DFT results

With optB88-vdW on rev-vdW-DF2 geometries, we obtain for an ordered monolayer of the sulfonic acid C4H10O3S (R-SO3H → RSO3* + ½ H2, R = butyl) on Co(0001) (clean surface) (3.81 × 10¹⁴ molecules/cm², 1 per cell) (remark: not checked against measurements; uncertain by about 0.2 μB) a change in the ferromagnetic slab's spin magnetic moment on monolayer formation of 0.0 μB per molecule.